Computed values

At the r²SCAN level, a (10-10) slab of Ga(IO3)3 (P6_3, No. 173) (O-terminated, with O, I and O beneath) shows a change in distance of the outermost O atoms from the slab midplane on relaxation of 0.31 angstrom.
At the r²SCAN level, a (0001) slab of α-MnAs (P6_3/mmc, No. 194) (terminated by a half layer of As, with Mn beneath) shows a change in distance of the outermost As atoms from the slab midplane on relaxation of -0.02 angstrom.
At the r2SCAN+rVV10 level, the (110) surface of Cs4TlSbCl12 (I41/amd) (ending in half a plane of Cl over 2 Cl, 2 Cs, TlSbCl4, 2 Cs, 2 Cl and 4 Cl) shows a change in distance of the outermost Cl atoms from the slab midplane on relaxation of -0.03 angstrom.
At the r²SCAN level, a (110) slab of BaZn13 (Fm-3c, No. 226) (Zn-terminated, with 2 Zn beneath) shows a change in distance of the outermost Zn atoms from the slab midplane on relaxation of -0.14 angstrom.
At the r2SCAN+rVV10 level, the (111) surface of YTe2 (P4/nmm) (ending in Y over Te) shows a change in distance of the outermost Y atoms from the slab midplane on relaxation of -0.46 angstrom.
According to r²SCAN, a (10-10) slab of WNiP2 (P6_3/mmc, No. 194) (P-terminated, with WNi beneath) has a change in distance of the outermost P atoms from the slab midplane on relaxation of 0.07 angstrom.
According to r²SCAN, the (001) surface of Sr3MgRh3 (Cmcm) (ending in half a plane of SrRh over Sr) has a change in distance of the outermost Sr atoms from the slab midplane on relaxation of 0.14 angstrom and a change in distance of the outermost Rh atoms from the slab midplane on relaxation of -0.45 angstrom.
At the r²SCAN level, a (001) slab of Ti2ZnGa3 (Cmmm, No. 65) (terminated by a half layer of ZnGa2, with Ti2Ga beneath) shows a change in distance of the outermost Zn atoms from the slab midplane on relaxation of 0.06 angstrom and a change in distance of the outermost Ga atoms from the slab midplane on relaxation of -0.16 angstrom.